crystal & symmetry & case & functional & result \\
\hline
orthorhombic SnC$_3$Si$_{12}$ & Fmm2, no. 42 & - & PET-MAD-S 1.6 (machine-learned potential) & volume 16.4 Å³/atom \\
monoclinic Ga$_4$Al$_2$P$_3$Sb$_3$ & Pm, no. 6 & - & HSE06 & computed widest gap near the Fermi level 0.448 eV; computed gap between filled and empty levels 0.448 eV \\
Mg3Zn9Al2 & Immm & (001) surface, 11.7 Å film & HSE06 & work function 3.91 eV \\
cubic ScAgZn$_2$ intermetallic & Fm$\bar{3}$m, no. 225 & - & vdW-DF-cx & computed band gap 0.00 eV \\